Cu$_6$TiIn (P2$_1$/m) (superlattice with a 2 + 2 repeat) was studied in r2SCAN+SOC, where its calculated electronic band gap equals 0.00 eV.

Ti$_2$CO (P4/mmm) was studied in PBEsol, where its calculated electronic band gap equals 0.00 eV.

Within LAK, CeS$_2$ (cerium disulfide) (Fm$\bar{3}$m) is found to have a calculated electronic band gap of 1.02 eV.

Ca$_2$La$_2$Zn$_2$Al (R$\bar{3}$m) (superlattice with a 2 + 2 repeat) was studied in HSE06, where its calculated electronic band gap equals 0.00 eV.

Within HSE06, CsCl-type RhIn (Pm-3m) is found to have a calculated electronic band gap of 0.00 eV.

ordered Mo$_{1.5}$W$_{1.5}$Ge (R32) (superlattice with a 1 + 1 repeat) was studied in LDA, where its calculated electronic band gap equals 0.00 eV.

Within GW (G₀W₀@PBEsol), YBiIn$_2$O$_6$ (P$\bar{6}$m2) (superlattice with a 2 + 2 repeat) is found to have a calculated electronic band gap of 2.00 eV.

LuScCu$_2$Si$_2$ (P$\bar{3}$m1) (superlattice with a 1 + 1 repeat) was studied in optB88-vdW, where its calculated electronic band gap equals 0.00 eV.

Within LDA, La$_2$FeRuGe$_2$ (P$\bar{4}$m2) (superlattice with a 1 + 1 repeat) is found to have a calculated electronic band gap of 0.00 eV.

Within MGGAC, TiSeS (R3m) (superlattice with a 2 + 2 repeat) is found to have a calculated electronic band gap of 0.00 eV.

In the lab, AuAl2 (Fm-3m) shows a band gap of 0 eV (a metal, no gap). purple plague (gold dialuminide) was studied in HSE06, where its calculated electronic band gap equals 0.00 eV.

Within HSE06, OsAl$_2$ (Pnma) is found to have a calculated electronic band gap of 0.00 eV.

Within r²SCAN, La$_2$Y$_2$PTeSe$_2$ (P2/m) (superlattice with a 2 + 2 repeat) is found to have a calculated electronic band gap of 0.00 eV.

SnTeSe (P3m1) (superlattice with a 3 + 3 repeat) was studied in HSE06+D3(BJ), where its calculated electronic band gap equals 0.00 eV.

RuCoCuAl (P4mm) was studied in HSE06, where its calculated electronic band gap equals 0.00 eV.

Within r2SCAN+SOC, Hf$_4$AgHgN$_2$ (P$\bar{3}$m1) (superlattice with a 2 + 2 repeat) is found to have a calculated electronic band gap of 0.00 eV.

W$_8$CoNi (P4/n) (superlattice with a 2 + 2 repeat) was studied in PBEsol+DMFT, where its calculated electronic band gap equals 0.00 eV.

Within r²SCAN, NbCuNi (Imma) (superlattice with a 1 + 1 repeat) is found to have a calculated electronic band gap of 0.00 eV.

RbAgC$_2$ (P4$_2$/mmc) was studied in AK13, where its calculated electronic band gap equals 3.81 eV.

ZnHg$_2$SSe$_2$ (Cmc2$_1$) was studied in HSE06, where its calculated electronic band gap equals 0.78 eV.

Within r²SCAN, Co$_2$HfSiGe (I4mm) (superlattice with a 3 + 3 repeat) is found to have a calculated electronic band gap of 0.00 eV.

ordered NiZn$_{0.5}$Hg$_{0.5}$Ga (Pmmm) (superlattice with a 1 + 1 repeat) was studied in HSE06, where its calculated electronic band gap equals 0.00 eV.

Experimentally, MgSe (zincblende, F-43m) has a band gap of 4.0 eV. B1 magnesium selenide was studied in WC, where its calculated electronic band gap equals 1.81 eV.

PbSnTe$_2$ (R3m) was studied in MN15, where its calculated electronic band gap equals 1.66 eV.